{"formula": "Ra(PF6)2", "sg": "P1", "xc": "r2SCAN+rVV10", "electrons per atom (filled shells, P 3p)": 0.8, "band centre from the valence band top (filled shells, P 3p) [eV]": -5.23, "electrons per atom (filled shells, F 2p)": 5.6, "band centre from the valence band top (filled shells, F 2p) [eV]": -2.20}
{"formula": "EuSn2I6", "sg": "R-3m", "xc": "r2SCAN+rVV10", "electrons per atom (filled shells, Eu 5d)": 1.3, "electrons per atom (filled shells, Eu 4f)": 7.0, "band centre from the valence band top (filled shells, Eu 4f) [eV]": -0.14, "electrons per atom (filled shells, Sn 5s)": 2.0, "band centre from the valence band top (filled shells, Sn 5s) [eV]": -7.07, "electrons per atom (filled shells, Sn 5p)": 1.7}
{"formula": "Pd4Au5Zn2", "sg": "P2/m", "xc": "r²SCAN", "electrons per atom (filled shells, Pd 4d)": 9.5, "band centre from the Fermi level (filled shells, Pd 4d) [eV]": -2.57, "electrons per atom (filled shells, Au 5d)": 9.8, "band centre from the Fermi level (filled shells, Au 5d) [eV]": -4.12, "electrons per atom (filled shells, Zn 3d)": 10, "band centre from the Fermi level (filled shells, Zn 3d) [eV]": -7.45}
{"formula": "TaPd6Cu", "sg": "P4/mmm", "xc": "r²SCAN", "electrons per atom (filled shells, Ta 5d)": 3.6, "band centre from the Fermi level (filled shells, Ta 5d) [eV]": -3.40, "electrons per atom (filled shells, Pd 4d)": 9.3, "band centre from the Fermi level (filled shells, Pd 4d) [eV]": -2.94, "electrons per atom (filled shells, Cu 3d)": 9.8, "band centre from the Fermi level (filled shells, Cu 3d) [eV]": -1.91}
{"formula": "ThPSe", "sg": "P4/nmm", "xc": "r²SCAN", "electrons per atom (filled shells, Th 6d)": 2.5, "electrons per atom (filled shells, Th 5f)": 0.6, "band centre from the Fermi level (filled shells, Th 5f) [eV]": -2.65, "electrons per atom (filled shells, P 3p)": 3.4, "band centre from the Fermi level (filled shells, P 3p) [eV]": -3.22, "electrons per atom (filled shells, Se 4p)": 4.5}
{"formula": "Hf2ZrNi4Bi4", "sg": "I-42m", "xc": "r²SCAN", "electrons per atom (filled shells, Bi 6s)": 1.6, "band centre from the valence band top (filled shells, Bi 6s) [eV]": -11.32, "electrons per atom (filled shells, Bi 6p)": 3.7, "band centre from the valence band top (filled shells, Bi 6p) [eV]": -3.07}
{"formula": "SmPt3B", "sg": "P4mm", "xc": "r²SCAN", "electrons per atom (filled shells, Sm 5d)": 2.0, "band centre from the Fermi level (filled shells, Sm 5d) [eV]": -3.79, "electrons per atom (filled shells, Pt 5d)": 8.9, "band centre from the Fermi level (filled shells, Pt 5d) [eV]": -3.86, "electrons per atom (filled shells, B 2p)": 2.5, "band centre from the Fermi level (filled shells, B 2p) [eV]": -4.75}
{"formula": "Cs2MgHgI6", "sg": "P1", "xc": "r2SCAN+rVV10", "electrons per atom (filled shells, Cs 5p)": 6.0, "band centre from the valence band top (filled shells, Cs 5p) [eV]": -7.37, "electrons per atom (filled shells, Hg 5d)": 10, "band centre from the valence band top (filled shells, Hg 5d) [eV]": -5.99, "electrons per atom (filled shells, I 5p)": 5.6, "band centre from the valence band top (filled shells, I 5p) [eV]": -1.12}